Formula; Symmetry; Case; Functional; Remark; Result
Al substituting for Ta in a stack of amorphous Al₂O₃ sandwiched between TaN(001) electrodes, with 4.8 nm⁻² of excess O; -; in the interfacial atomic layer of the electrode at interface 1, 5 N and 1 O nearest neighbours, areal density 8.0×10¹³ cm⁻²; r²SCAN; one site in one model; "minimum bond length at the Al atom (Al–O bond) 1.76 Å; Bader charge of the Al atom 2.52 e"
bare amorphous InGaZnO4; -; Cl atom (bonded to Ti, and to Ga of the surface) of intact adsorbed TiCl4, coverage 0.86 per nm²; HSE06 ΔSCF on r²SCAN+rVV10 geometries; "not checked against measurements; one small patch, and a learned potential made the glass"; Cl 2p3/2 CLS vs. Ti-bonded Cl in gas-phase TiCl₄ -1.25 eV
Pb-doped tetragonal (P42/nmc) ZrO₂ with Pb on 3.12% of cation sites and compensating vacancies on 1.56% of O sites; -; fully relaxed Zr₃₁PbO₆₃ supercell, one special quasi-random structure; HSE06 on r²SCAN+rVV10 geometries; not checked against measurements; computed energy gap (counting any defect levels) 4.33 eV
CH₂OH(ads) → HCHO(ads) + H(ads) on Si-terminated C54-phase TiSi₂(111); -; -; harmonic transition-state theory on optB88-vdW//rev-vdW-DF2; the same calculation in rev-vdW-DF2 missed its lab check on barriers; "log10 of the forward rate coefficient in s⁻¹ at 200 °C 6.6; log10 of the forward rate coefficient in s⁻¹ at 300 °C 7.5; log10 of the forward rate coefficient in s⁻¹ at 400 °C 8.2; log10 of the backward rate constant in site⁻¹ s⁻¹ at 300 °C and unit coverages 1.9"
aqueous [AgCl3]²⁻; -; trigonal planar, singlet; ωB97M-V/SMD//B3LYP-D4 with no outer waters; -; "IAO charge on Ag 0.60 e; mean q_IAO per Cl ligand -0.87 e"
gaseous CH2CHO⁻; -; singlet, anion of: vinoxy radical; ωB97X-D3(BJ); -; "Hirshfeld charge of the CH₂ group -0.40 e; Hirshfeld charge of the CH group -0.12 e; Hirshfeld charge on O -0.49 e"
bare tungsten(110); -; "reaction [C3H9O3Si]* + HfCl4 → Cl* + [C3H9O3Si]HfCl3* at a full inhibitor layer of trimethoxy(phenyl)silane (bound by SiPh(OMe)3 → SiC9H13O3* + ½ H2; 1.3 per nm²), 1.48 nm² supercell"; rev-vdW-DF2//r²SCAN+rVV10; not checked against measurements; energy of the adsorbed products relative to the separated reactants -1.51 eV
Σ5 (210)[001] symmetric tilt grain boundary in C11b MoSi2; -; -; r²SCAN; not checked against measurements; "grain boundary energy 1.754 J/m2; interface excess volume per area 0.16 Å"
H-covered Si(001)-2×1 with rebonded SB steps; -; reaction H* + H* → H2(g) (recombinative desorption) at the two atoms of the upper terrace's last dimer (Ge-H and Ge-H), 4.73 nm² cell; transition-state theory on HSE06-D3(BJ)//r²SCAN+rVV10 with a CCSD(T) cluster correction; r2SCAN+rVV10 missed its lab check on barriers; "log₁₀ of the first-order rate constant for barrier crossing at 400 °C, in s⁻¹ -3.2; log₁₀ of the first-order rate constant for barrier crossing at 600 °C, in s⁻¹ 0.8; log₁₀ of the first-order rate constant for barrier crossing at 800 °C, in s⁻¹ 3.2; log₁₀ of the first-order rate constant for barrier crossing at 1000 °C, in s⁻¹ 4.9"
hexagonal elemental ruthenium; No. 194; Cr on Ru's site at the coherent twin boundary on (10-12); RPBE on r²SCAN geometries; "not checked against measurements; the guest's magnetic state differs between sites; this method finds another magnetic state"; E_seg at the tighter in-plane site of the fault, negative for binding -0.434 eV
monoclinic zirconium(IV) oxide; -; substitutional Cr impurity at the Zr site, net spin moment: 2 μB for charge 0, 3 μB for charge -1; HSE06; such values missed their lab check; "Franck–Condon energy EFC in final charge state 0, from the ground-state geometry of initial charge state -1 1.09 eV; Huang–Rhys factor in charge state 0, starting from the geometry of charge state -1 22; 1D effective phonon energy ħΩ, charge 0, 0/-1 CCD 44 meV; Franck–Condon energy EFC in final charge state -1, from the ground-state geometry of initial charge state 0 1.33 eV; Huang–Rhys factor in charge state -1, starting from the geometry of charge state 0 29; 1D effective phonon energy ħΩ, charge -1, 0/-1 CCD 41 meV"
amorphous In-Ga-Zn oxide (In:Ga:Zn = 4:1:1); -; "In atom (bonded to 5 O; 2.14 Å from the defect) at an O vacancy holding one H (charge -1; as H on metal; the missing O was bonded to 2 In and 1 Ga; nearest metals In at 1.7 Å, In at 1.8 Å, In at 2.1 Å, In at 3.0 Å and In at 3.6 Å)"; r²SCAN; "such values missed their lab check, which had only other elements; a learned potential made the glass; it may ionize in a larger cell; metals trap two of the electrons, and in HSE06 such forms are almost never as stable as charge +1"; "¹¹⁵In quadrupole coupling C_Q (eQV_zz/h) -201 MHz; ηQ 0.76"
SiH2I2 adsorbed on Si-terminated Mo3Si(110); -; -; r²SCAN+rVV10//rev-vdW-DF2; "the same calculation in rev-vdW-DF2 missed its lab check on binding energies; some starts fell apart, so it may be short-lived"; "harmonic free energy of adsorption at 10 Pa and 200 °C -0.64 eV; harmonic free energy of adsorption at 10 Pa and 300 °C -0.36 eV; harmonic free energy of adsorption at 10 Pa and 400 °C -0.09 eV"
dissociation of adsorbed PH₃ into PH₂* and H* on Si-terminated NiSi₂(111); -; -; rev-vdW-DF2; not checked against measurements; reaction energy at infinite separation of the adsorbed species -0.66 eV
4H-carborundum; -; substitutional Sn impurity at the C site, 4H, C(h) site, q = +1, S = 1/2; r²SCAN; rough, as its electronic state depends on the k-points; "smallest eigenvalue of the on-site force-constant matrix of Sn 19.5 eV/Å²; intermediate principal value of the onsite force-constant tensor Φii of the tin atom 25.2 eV/Å²; on-site spring constant k_max of tin in the direction of greatest stiffness 26.9 eV/Å²"
tetragonal BaTiO3; P4mm; interstitial Ta; r²SCAN; "the perfect host is probably unstable at 0 K; a lower state may be missing; the spin is unsure; the guest may have taken a host atom's site"; "number of unpaired electrons in the +5 charge state 0.0; number of unpaired electrons in the +4 charge state 1"
B-doped ZnO (P63mc, 6.25% of Zn sites substituted, 2.6×10²¹ cm⁻³); -; periodic charge-neutral doping, pristine r2SCAN lattice constants, SOC not included; LAK on r²SCAN geometries; not checked against measurements; impurity scattering potential for electrons (rms matrix element times cell volume) at q = 0.60 Å⁻¹ and 1.05 eV from the conduction band edge 70 eV Å³
surface reaction CH₃C(O)₂CHC(CH₃)O(ads) + O(ads) → CH₃C(O)₂CHC(CH₂)O(ads) + OH(ads) on Mo(110); -; -; harmonic transition-state theory on RPBE//rev-vdW-DF2; the barrier may be too low, as DFT didn't follow the whole path; "log10(kf/s⁻¹) at 200 °C, per site at unit coverages -0.2; log10(kf/s⁻¹) at 300 °C, per site at unit coverages 2.1; log10(kf/s⁻¹) at 400 °C, per site at unit coverages 3.6; log10 of the backward rate constant in site⁻¹ s⁻¹ at 300 °C and unit coverages 8.3"
α-gallium sesquioxide; -; P interstitial defect, under the most favourable growth conditions for the dopant, Δμ_P = -0.71 eV relative to the elemental phase; r²SCAN with HSE06 band edges + a hydrogenic model with r²SCAN's band mass; "a lower state may be missing; not checked against measurements"; defect formation energy at the valence band maximum (q = 0) 7.08 eV
bare copper(111); -; "reaction RuO4 → RuO3* + O* at a full inhibitor layer of butylphosphonic acid (bound by BuPO3H2 → PC4H10O3* + ½ H2; 5.4 per nm²), cell footprint 1.48 nm², gas pressure set to 10 Pa"; transition-state theory on optB88-vdW//r²SCAN+rVV10; "not checked against measurements; a higher saddle may lie on the way; from a constrained structure, not a true saddle; the adsorbed precursor is ionized, so this holds only at about one per cell; the inhibitors move aside, over an unknown barrier; with estimated vibrations"; log10 of the surface reaction rate constant relative to the adsorbed state, k in s⁻¹, T = 250 °C -12.2
amorphous In-Ga-Zn oxide (In:Ga:Zn = 2:3:1); -; In atom (bonded to 6 O at 2.09 to 2.36 Å), defect-free, quenched sample 2; r²SCAN with semicore states; "such values missed their lab check, which had only other elements; a learned potential made the glass"; ¹¹⁵In quadrupole coupling C_Q (eQV_zz/h) 148 MHz
wz-Al₀.₈₃Sc₀.₁₇N containing compensating V_cation (2.08% of cation sites) and V_N (2.08% of N sites); -; stress-free, single Al₃₉Sc₈N₄₇ special quasirandom structure, collective polarization reversal through the hexagonal-BN-like intermediate; r²SCAN; -; spontaneous polarization Ps (half the switched charge along c) 115.3 μC/cm2
clean NiAl(110); -; "surface Ni atom (bonded to 6 Al and 4 Ni, and to P of the adsorbate; 0.1 Å above the adsorbate-free surface's top heavy atom) beside intact adsorbed PCl3, surface coverage 1.08 nm⁻²"; RPBE ΔSCF on r²SCAN+rVV10 geometries; "its lab check passed, but had no case like this; at best metastable, as a reacted form is lower"; "binding energy of the Ni 2p3/2 photoemission line (zero at the Fermi level, calibrated using one measured line) 853.29 eV; EB(Ni 2p3/2) − EB(substrate Ni 2p3/2) 0.42 eV"
gaseous InF3(CO); -; name: carbonyltrifluoroindium; B2GP-PLYP-D3(BJ)//ωB97X-D3(BJ); not checked against measurements; "IP_vert 13.49 eV; adiabatic ionization potential with rearrangement of the cation 11.69 eV; VEA 0.56 eV"